crystal, space group, system, functional, remark, result, experimental value
Mo1 Se1 Te3 W1, -, "S replacing Te (STe) (site 1 of 3) in a sheet, 1 in every 18 substituted", HISS+SOC, -, calculated largest eigenvalue gap in the neighborhood of the Fermi level 1.333 eV; calculated highest occupied to lowest unoccupied eigenvalue gap 1.333 eV, -
NbMo2Pt2Si6, Cm, -, r²SCAN, -, ΔHf -0.33 eV per atom, -
wolframite-type iron(III) vanadate(001) surface, "P2/c, #13", slab thickness = 9.5 Å, HISS, not the ground state, calculated VBM–CBM gap 3.30 eV, "bulk FeVO4 (phase I, P-1): band gap = 2.1 eV"
zinc antimonide ZnSb₂, "P4₃2₁2, #96", -, HSE, -, calculated VBM–CBM gap 1.37 eV, -
tantalum niobium tungsten carbide Ta₂NbWC₃, "R3m, #160", "neutral W-on-Ta antisite (WTa) (3-fold site), vs. pure elements, 28 atoms/cell", r2SCAN+SOC, doubtful: it includes the strain energy of another functional's geometry, E_f 0.95 eV, -
C1 Ge2 Mn2 Zr2(100) surface, "I4/mmm, #139", slab thickness = 3.8 Å, r²SCAN, -, DOS within ~0.2 eV of EF 0.635 states/eV per atom; spin polarization around the Fermi energy -3.29 %; maximum atom-resolved spin moment 4.143 μB, -
intermetallic HfRhSn, "P-62c, #190", "neutral Rh-site vacancy (VRh) (10-fold site), periodic cell with 36 atoms", r2SCAN-L, -, DOS within ~0.4 eV of EF 0.361 states/eV per atom, -
C3 O1 Ti4, "Cmmm, #65", "neutral C-site vacancy (VC) (site 2 of 2), periodic cell with 32 atoms", r2SCAN+D3(BJ)-ATM, -, DOS within ~0.4 eV of EF 0.323 states/eV per atom, -
hafnium iron selenide Hf₆FeSe₂, "P31m, #157", -, HSE, -, DOS within ~0.4 eV of EF 0.426 states/eV per atom, -
Cd4Hg2SSe5, R3, "neutral Hg vacancy (site 2 of 2), 24-atom cell", DD-PBE0, -, calculated highest occupied to lowest unoccupied eigenvalue gap 0.000 eV, -
scandium gallium chromium oxide ScGa₂CrO₆, "R3, #146", -, r²SCAN, -, ΔHf -2.57 eV per atom, -
As1 Ba1 Pd2 Sb1, "Fmmm, #69", -, PET-OMat-S (machine-learned potential), -, cell volume per atom 23.5 Å3/atom, -
beryllium yttrium chromium sulfide BeY₃CrS₇, "P6₃, #173", "neutral interstitial Cu atom (Cuᵢ), periodic cell with 24 atoms", PBEsol+DMFT, not the ground state, largest long-lived d-shell local moment in the paramagnetic state 3.457 μB; largest equal-time local magnetic moment of any d shell 3.639 μB, -
Ba4 F4 Na4 S1 Se3, "I4mm, #107", -, PET-MAD-S 1.6 (machine-learned potential), -, bulk modulus B0 39 GPa, -
hafnium zirconium oxide Hf₃ZrO, "Pm-3m, #221", -, HSE, -, ΔHf -1.05 eV per atom, -
intermetallic Y₂IrPd₃Ga₄, "P-4m2, #115", -, r2SCAN+SOC, -, DOS within ~0.4 eV of EF 0.504 states/eV per atom, -